Formula & Space group & System & Functional & Result \\
\hline
TiRuSi & Pnma & +1% uniaxial strain along [010] & r²SCAN & first-shell Ru bond distance (max.) 2.409 Å; avg. transverse strain ε$_{T}$ -0.340 % \\
MoRu5 & Cmmm & +2% biaxial strain in the (001) plane & r²SCAN & first-shell Ru bond distance (max.) 2.786 Å; strain perpendicular to the (001) plane -2.061 % \\
Al$_{8}$Cu$_{3}$NiRu$_{4}$ & Amm2, No. 38 & -1% (010) biaxial strain & r²SCAN & first-shell Ru bond distance (max.) 3.031 Å; strain perpendicular to the (010) plane 0.892 % \\
Al$_{4}$NiPt$_{2}$Ru & Cmmm, No. 65 & +1% (010) biaxial strain & r²SCAN & first-shell Ru bond distance (max.) 3.101 Å; strain perpendicular to the (010) plane -1.498 % \\
Ag$_{3}$CuRu$_{2}$ & Amm2, No. 38 & +1.5% (001) biaxial strain & r²SCAN & first-shell Ru bond distance (max.) 2.967 Å; strain perpendicular to the (001) plane -1.386 % \\
CoIr$_{7}$Ru$_{4}$ & C2, No. 5 & -1.2% [010] uniaxial strain & r²SCAN & first-shell Ru bond distance (max.) 2.728 Å; avg. transverse strain ε$_{T}$ 0.265 % \\
CuRu$_{4}$ & Immm, No. 71 & -2.4% (001) biaxial strain & r²SCAN & first-shell Ru bond distance (max.) 2.760 Å; strain perpendicular to the (001) plane 1.989 % \\
CoMo$_{4}$NiRu$_{6}$ & Cm, No. 8 & -1.5% [001] uniaxial strain & r²SCAN & first-shell Ru bond distance (max.) 2.743 Å; avg. transverse strain ε$_{T}$ 0.514 % \\
Al$_{6}$CuRu$_{2}$ & C2/m, No. 12 & at 10 GPa & r²SCAN & first-shell Ru bond distance (max.) 3.132 Å; change in cell volume -5.469 % \\
IrRu5 & Cmmm & -3% biaxial strain in the (001) plane & r²SCAN & first-shell Ru bond distance (max.) 2.697 Å; strain perpendicular to the (001) plane 2.827 % \\
Ru$_{6}$Si$_{5}$Ti & Cmmm, No. 65 & -0.5% [010] uniaxial strain & r²SCAN & first-shell Ru bond distance (max.) 3.033 Å; avg. transverse strain ε$_{T}$ 0.161 % \\
NiCu3Ru5 & Imm2 & - & r²SCAN & first-shell Ru bond distance (max.) 2.686 Å \\
CrRuV$_{6}$ & Cmmm, No. 65 & - & r²SCAN & first-shell Ru bond distance (max.) 2.576 Å \\
N$_{5}$RuZr$_{5}$ & C2/m, No. 12 & +1.5% [100] uniaxial strain & r²SCAN & first-shell Ru bond distance (max.) 2.314 Å; avg. transverse strain ε$_{T}$ -0.555 % \\
CMo$_{3}$NRu & Imm2, No. 44 & - & r²SCAN & first-shell Ru bond distance (max.) 2.149 Å \\
La8IrRuZn6 & Cmmm & at 3 GPa & r²SCAN & first-shell Ru bond distance (max.) 3.117 Å; change in cell volume -4.490 % \\
Mo$_{2}$Nb$_{3}$Ru & Cmmm, No. 65 & +0.75% (001) biaxial strain & r²SCAN & first-shell Ru bond distance (max.) 2.793 Å; strain perpendicular to the (001) plane -0.490 % \\
Al$_{7}$NiRh$_{2}$Ru$_{4}$ & C2/m, No. 12 & at 12 GPa & r²SCAN & first-shell Ru bond distance (max.) 2.943 Å; change in cell volume -4.914 % \\
GeRu & C2/m, No. 12 & +1% [001] uniaxial strain & PBEsol & first-shell Ru bond distance (max.) 3.097 Å \\
RuCuAl & Imma & +1% uniaxial strain along [001] & r²SCAN & first-shell Ru bond distance (max.) 2.997 Å; avg. transverse strain ε$_{T}$ -0.272 % \\
C8H7ClO2Ru & P-1 & +1% biaxial strain in the (001) plane & r²SCAN+D3(BJ) & first-shell Ru bond distance (max.) 1.861 Å \\
MoNi$_{2}$Ru$_{2}$Si$_{6}$Ta & Cm, No. 8 & +3% [001] uniaxial strain & r²SCAN & first-shell Ru bond distance (max.) 2.529 Å; avg. transverse strain ε$_{T}$ -1.198 % \\
Ru3Co2Rh3 & Pmm2 & - & PBEsol & first-shell Ru bond distance (max.) 2.664 Å \\
CoMo$_{2}$Ru$_{4}$W & C2/m, No. 12 & at 10 GPa & r²SCAN & first-shell Ru bond distance (max.) 2.692 Å; change in cell volume -3.004 % \\
Ru$_{3}$W & Imm2, No. 44 & -1.5% [001] uniaxial strain & r²SCAN & first-shell Ru bond distance (max.) 2.761 Å; avg. transverse strain ε$_{T}$ 0.418 % \\
Ca$_{2}$CoRuSn$_{4}$ & Amm2, No. 38 & +1% (001) biaxial strain & r²SCAN & first-shell Ru bond distance (max.) 3.253 Å; strain perpendicular to the (001) plane -0.716 % \\
C54 Al$_{2}$Ru & - & -2% (001) biaxial strain & r²SCAN & first-shell Ru bond distance (max.) 2.661 Å; strain perpendicular to the (001) plane 0.988 % \\